Simulation summary

Q: What does r²SCAN give for a Zn atom (bonded to 4 O at 1.96 to 1.99 Å) in indium zinc oxide (amorphous, 1 In per 5 Zn) (undefected host, quenched structure no. 5) (remark: such values missed their lab check; a learned potential made the glass)?
A: The quadrupole coupling C_Q of ⁶⁷Zn is 25.5 MHz and the field-gradient asymmetry η is 0.27.

Q: What does LAK on r2SCAN geometries give for a Zn atom (bonded to 4 O; 2.62 Å from the defect) at interstitial H (charge -1; as a hydroxyl; nearest metals Zn at 2.6 Å, Zn at 2.6 Å, Zn at 2.6 Å, Ga at 2.6 Å and Zn at 2.8 Å) in amorphous indium gallium zinc oxide with an atomic ratio of In:Ga:Zn = 1:3:6 (remark: such values missed their lab check; a learned potential made the glass; it may ionize in a larger cell; metals trap two of the electrons, and in HSE06 such forms are almost never as stable as charge +1; includes a lasting rearrangement of the glass)?
A: The quadrupole coupling C_Q of ⁶⁷Zn is -19.5 MHz.

Q: What does r²SCAN give for a Zn atom (bonded to 4 O; 3.53 Å from the defect) at an O vacancy holding one H (charge +1; as H on metal; the missing O was bonded to 3 In and 1 Zn; nearest metals In at 2.2 Å, In at 2.3 Å, Zn at 2.7 Å, In at 2.7 Å and Zn at 3.6 Å) in amorphous In-Ga-Zn oxide (In:Ga:Zn = 10:1:1) (remark: such values missed their lab check; a learned potential made the glass)?
A: The quadrupole coupling C_Q of ⁶⁷Zn is 20.3 MHz and the field-gradient asymmetry η is 0.57.

Task: estimate the HSE06 on r2SCAN geometries result for a Zn atom (bonded to 4 O; 3.95 Å from the defect) at an O vacancy holding one H (charge +1; as H on metal; the missing O was bonded to 3 In and 1 Zn; nearest metals In at 2.0 Å, In at 2.1 Å, Zn at 2.5 Å, In at 2.6 Å and Zn at 3.2 Å) in amorphous In-Ga-Zn oxide (In:Ga:Zn = 2:1:3) (remark: such values missed their lab check; a learned potential made the glass).
Answer: quadrupole coupling C_Q of ⁶⁷Zn -25.8 MHz

Q: What does r²SCAN give for a Zn atom (bonded to 4 O; 3.40 Å from the defect) at an O vacancy (charge +2; the missing O was bonded to 1 In and 2 Zn; nearest metals Zn at 1.9 Å, Zn at 2.2 Å, Zn at 2.6 Å, In at 3.0 Å and In at 3.4 Å) in amorphous indium gallium zinc oxide with an atomic ratio of In:Ga:Zn = 1:1:4 (remark: such values missed their lab check; a learned potential made the glass; the sign means little, as η is near 1)?
A: The quadrupole coupling C_Q of ⁶⁷Zn is -15.9 MHz and the field-gradient asymmetry η is 0.92.

Q: What does r²SCAN give for a Zn atom (bonded to 4 O at 1.92 to 2.08 Å) (the lower in coupling of 2 such) in indium zinc oxide (amorphous, 1 In per 2 Zn) (undefected host, quenched structure no. 3) (remark: such values missed their lab check; a learned potential made the glass)?
A: The quadrupole coupling C_Q of ⁶⁷Zn is 23.9 MHz and the field-gradient asymmetry η is 0.47.

Q: What does r²SCAN give for a Zn atom (bonded to 4 O; to 5 O without the defect; 2.50 Å from the defect) at an O vacancy (charge 0; the missing O was bonded to 1 In, 1 Ga and 2 Zn; nearest metals In at 1.5 Å, Zn at 1.8 Å, Ga at 2.0 Å, Zn at 2.5 Å and Ga at 3.6 Å) in amorphous indium gallium zinc oxide with an atomic ratio of In:Ga:Zn = 1:3:2 (remark: such values missed their lab check; a learned potential made the glass)?
A: The quadrupole coupling C_Q of ⁶⁷Zn is 20.2 MHz and the field-gradient asymmetry η is 0.09.

Task: estimate the HSE06 on r2SCAN geometries result for a Zn atom (bonded to 4 O; 3.32 Å from the defect) at interstitial H (charge -1; as H on metal; nearest metals Zn at 1.6 Å, Zn at 1.8 Å, Ga at 3.1 Å, Ga at 3.1 Å and Zn at 3.3 Å) in gallium zinc oxide (amorphous, 1 Ga per 1 Zn) (remark: such values missed their lab check; a learned potential made the glass; usually not the lowest form at this charge).
Answer: quadrupole coupling C_Q of ⁶⁷Zn -22.3 MHz

Task: estimate the HSE06 on r2SCAN geometries result for a Zn atom (bonded to 4 O at 1.93 to 1.99 Å) (the lower in coupling of 2 such) in gallium zinc oxide (amorphous, 1 Ga per 5 Zn) (undefected host, quenched structure no. 4) (remark: such values missed their lab check; a learned potential made the glass).
Answer: quadrupole coupling C_Q of ⁶⁷Zn 14.4 MHz

Q: What does LAK on r2SCAN geometries give for a Zn atom (bonded to 3 O and 1 H; to 4 O without the defect; 1.84 Å from the defect) at an O vacancy holding two H (charge 0; as two H on metals; the missing O was bonded to 1 In, 1 Ga and 2 Zn; nearest metals Ga at 1.6 Å, Zn at 1.9 Å, In at 2.5 Å, Zn at 2.7 Å and Zn at 3.4 Å) in amorphous indium gallium zinc oxide with an atomic ratio of In:Ga:Zn = 4:2:3 (remark: such values missed their lab check; a learned potential made the glass)?
A: The quadrupole coupling C_Q of ⁶⁷Zn is -23.8 MHz.

Q: What does HSE06 on r2SCAN geometries give for a Zn atom (bonded to 4 O; 2.61 Å from the defect) at an O vacancy (charge 0; the missing O was bonded to 2 In and 1 Zn; nearest metals In at 1.9 Å, Zn at 2.3 Å, Zn at 2.6 Å, In at 2.7 Å and Zn at 3.2 Å) in amorphous indium gallium zinc oxide with an atomic ratio of In:Ga:Zn = 2:1:2 (remark: such values missed their lab check; a learned potential made the glass; it may ionize in a larger cell; the sign means little, as η is near 1)?
A: The quadrupole coupling C_Q of ⁶⁷Zn is -19.2 MHz.

Task: estimate the LAK on r2SCAN geometries result for a Zn atom (bonded to 4 O; 2.82 Å from the defect) at interstitial H (charge -1; as a hydroxyl; nearest metals Ga at 2.4 Å, Zn at 2.5 Å, Ga at 2.7 Å, Zn at 2.8 Å and Ga at 2.9 Å) in gallium zinc oxide (amorphous, 2 Ga per 1 Zn) (remark: such values missed their lab check; a learned potential made the glass; metals trap two of the electrons; includes a lasting rearrangement of the glass).
Answer: quadrupole coupling C_Q of ⁶⁷Zn 33.4 MHz